Calculated properties

Sn<sub>4</sub>Au<sub>4</sub>Cu<sub>3</sub>Ag(010) slab (space group C2/m), 6.5-Å-thick slab
functional: r²SCAN
remark: doubtful: the k-mesh, or the interpolation on it, may be too coarse
work function Φ: 4.45 eV

Ba<sub>2</sub>N<sub>2</sub>At(010) slab (space group C2/c), 6.6-Å-thick slab
functional: HSE
work function Φ: 1.85 eV

Ti2GeSi3 (space group Pmm2), (110) surface, 4.5 Å film
functional: HSE
work function Φ: 3.94 eV

SnAu<sub>2</sub>(101) slab (space group I4/mmm), 13.6-Å-thick slab
functional: SOGGA
work function Φ: 4.32 eV

PtZr<sub>2</sub>Si<sub>2</sub>Ge, (100)-oriented film, approximately 8 Å thick, indexed in the unit cell of the ordered structure
functional: HSE
remark: doubtful: this k-mesh is coarse for a metal
work function Φ: 4.13 eV

Nb<sub>2</sub>ZrN(100) slab (space group P4/nmm), 9.8-Å-thick slab
functional: DFT-LDA
work function Φ: 3.07 eV

Sc2Pd2Ge (space group C2/c), (110) surface, 9.5 Å film
functional: GGA-PBEsol
work function Φ: 3.13 eV

NaGeSb (space group P63mc), (10-10) surface, 10.4 Å film
functional: HSE
work function Φ: 3.66 eV

WNb<sub>2</sub>ZrN<sub>4</sub>(11-20) slab (space group P3m1), 4.5-Å-thick slab
functional: r²SCAN
work function Φ: 3.88 eV

Y5RuIr4 (space group P4/mmm), (110) surface, 9.6 Å film
functional: r2SCAN+SOC
work function Φ: 3.66 eV

AuPtScMg(110) slab (space group F-43m), 6.9-Å-thick slab
functional: r²SCAN
work function Φ: 3.93 eV

Sc2Zr3N4 (space group P-3m1), (10-10) surface, 5.6 Å film
functional: HISS
work function Φ: 3.62 eV